DFT results

Within HISS, orthorhombic Mg₄SSe₂Te (Pmm2, no. 25) (remark: doubtful) is found to have a hole mass (harmonic mean over directions) of 0.645 m_e.
orthorhombic Ba₅SSe₄ (Immm, no. 71) was studied in OFR2, where its hole mass (harmonic mean over directions) equals 0.531 m_e.
Cs5AuS2Se (P4/mmm) was studied in r2SCAN+D4, where its hole mass (harmonic mean over directions) equals 1.375 m_e and its highest zone-centre vibration of the computed cell equals 368.3 cm⁻¹.
Within r2SCAN, tetragonal RbCs₂TeH (P4/mmm, no. 123) is found to have a hole mass (harmonic mean over directions) of 0.701 m_e.
Within GLLB-SC, hexagonal ZnMoN₂ (P6₃/mmc, no. 194) is found to have a hole mass (harmonic mean over directions) of 0.759 m_e.
Within HLE16, triclinic Au₄Se₄IBr₃ (P1, no. 1) (remark: doubtful) is found to have a hole mass (harmonic mean over directions) of 2.174 m_e.
Within r2SCAN, tetragonal cesium pentafluoroaluminate (Cs₂AlF₅) (P4/mmm, no. 123) is found to have a hole mass (harmonic mean over directions) of 4.171 m_e.
rhombohedral nickel carbodiimide (NiCN₂) (R3̄m, no. 166) was studied in r2SCAN, where its hole mass (harmonic mean over directions) equals 0.577 m_e, its highest zone-centre vibration of the computed cell equals 2154 cm⁻¹ and its largest spin moment on one atom equals 1.519 μB.
Within PBEsol, monoclinic Ba₂Sb₂O₇ (C2/m, no. 12) (remark: doubtful) is found to have a hole mass (harmonic mean over directions) of 1.850 m_e.
Within PBEsol, orthorhombic BeZn₄SeTe₄ (Imm2, no. 44) is found to have a hole mass (harmonic mean over directions) of 0.236 m_e, a shear modulus (Hill average) of 27.34 GPa, a Young's modulus (Hill average) of 70.33 GPa, a Poisson's ratio (Hill average) of 0.286 and a longitudinal speed of sound in a polycrystal of 4.042 km/s.
monoclinic Pb₂TeBrCl (C2/m, no. 12) was studied in rVV10, where its hole mass (harmonic mean over directions) equals 0.878 m_e, its shear modulus (Hill average) equals 11.17 GPa, its Young's modulus (Hill average) equals 28.99 GPa, its highest zone-centre vibration of the computed cell equals 156.6 cm⁻¹, its energy of mixing from Pb2TeBr2 and Pb2TeCl2 in the R-3m structure equals 1.913 meV/atom and its Poisson's ratio (Hill average) equals 0.298.
trigonal CsSrInI₆ (P312, no. 149) was studied in r2SCAN (remark: doubtful), where its hole mass (harmonic mean over directions) equals 7.620 m_e.
rhombohedral MgHg₂ZnTe₄ (R3m, no. 160) was studied in r2SCAN, where its hole mass (harmonic mean over directions) equals 0.124 m_e.
Within LDA, LaY3Te4F4 (P2/m) (remark: doubtful: the gap is so narrow that the bands may be inverted) is found to have a hole mass (harmonic mean over directions) of 0.310 m_e.
trigonal CdZn₇S₇Se (P3m1, no. 156) was studied in LDA, where its hole mass (harmonic mean over directions) equals 0.405 m_e.
Within r2SCAN+SOC, Sr2Ga2Si2PN5 (P1) is found to have a hole mass (harmonic mean over directions) of 1.196 m_e.
Within PBEsol, cubic BaSrAlNbO₆ (F4̄3m, no. 216) (remark: doubtful) is found to have a hole mass (harmonic mean over directions) of 1.151 m_e.
Ge3Se4O2 (P1) was studied in r2SCAN-L, where its hole mass (harmonic mean over directions) equals 1.251 m_e and its energy of mixing from GeO2 and GeSe2 in the P3121 structure equals 71.77 meV/atom.
Within PBEsol, LiTaPtCd (F-43m) is found to have a hole mass (harmonic mean over directions) of 0.380 m_e, a shear modulus (Hill average) of 70.66 GPa, a Young's modulus (Hill average) of 185.4 GPa, an elastic constant C11 of 213.2 GPa and an elastic constant C12 of 139.9 GPa.
Within HSE06, cubic Ba₂GaSbO₆ (Fm3̄m, no. 225) (remark: doubtful) is found to have a hole mass (harmonic mean over directions) of 1.012 m_e.
AlPOS3 (P1) was studied in r2SCAN (remark: doubtful: two programs disagree under PBEsol), where its hole mass (harmonic mean over directions) equals 1.519 m_e.
triclinic Mg₆S₃OSe₂ (P1, no. 1) was studied in mBJ, where its hole mass (harmonic mean over directions) equals 1.293 m_e.
Within PBEsol, orthorhombic KRbAsOF₅ (Imm2, no. 44) (remark: doubtful) is found to have a hole mass (harmonic mean over directions) of 3.577 m_e.
rhombohedral Zn₆HgS₆Se (R3m, no. 160) was studied in LDA, where its hole mass (harmonic mean over directions) equals 0.361 m_e.